Simulation summary

crystal; system; theory; remark; result
wurtzite AlN with Zn on 8.33% of the cation sites and Si on 8.33% of the cation sites; (0001) film at +1% biaxial strain, one quasi-random Al40Zn4Si4N48 cell, lowest unconstrained path found for polarization reversal in 48 formula units; r²SCAN; not checked against measurements; energy barrier for polarization reversal 82.3 meV per formula unit
SiI4 adsorbed on Si-terminated PtSi(011) (axes b < a < c); -; r²SCAN+rVV10//rev-vdW-DF2; "the same calculation in rev-vdW-DF2 missed its lab check; a pose with a barely broken bond is lower; some starts fell apart, so it may be short-lived"; "ΔE_ads (negative for stable adsorption) -0.77 eV; formation energy w.r.t. HI(g) + SiH4(g) + H2(g) -3.53 eV"
monoclinic (P21/c) Hf0.5Zr0.5O2 with uncompensated vacancies on 1.56% of the O sites; clamped to the polar phase's (111) plane at -2% biaxial strain, in its own lowest orientation, one quasi-random Hf16Zr16O63 cell; GGA-PBEsol; "not checked against measurements; the monoclinic phase is strongly distorted"; "average clamped static dielectric constant 21.6; static out-of-plane κ at fixed strain, long axis ≈55° and twofold axis ≈55° from the film normal, normal within its acute angle 20.6; tr(ε_∞)/3 5.31; smallest principal component of the clamped static dielectric tensor 16.4; intermediate principal low-frequency dielectric constant at constant strain, ionic plus electronic 21.0; largest principal static relative permittivity ε^S 27.3"
neutral K atom interacting with a neutral Te atom in vacuum; lowest state found, impact parameter b = 0, vs. E_cm; scalar-relativistic ωB97M-V; not checked against measurements; "apsis of the collision at 1 eV 2.190 Å; apsis of the collision at 3 eV 2.047 Å; apsis of the collision at 10 eV 1.780 Å; apsis of the collision at 30 eV 1.476 Å; apsis of the collision at 100 eV 1.155 Å; apsis of the collision at 300 eV 0.861 Å"